Q: What does hybrid DFT (HSE06) give for SrCa3Se8 (P2, no. 3)?
A: The mean separation ⟨d⟩ between strontium and its 8 closest neighbors is 3.166 Å and the mean separation ⟨d⟩ between calcium and its 8 closest neighbors is 3.083 Å.

Task: estimate the hybrid DFT (HSE06) result for BaSrAl4S4Se4 (C222).
Answer: mean separation ⟨d⟩ between strontium and its 8 closest neighbors 3.244 Å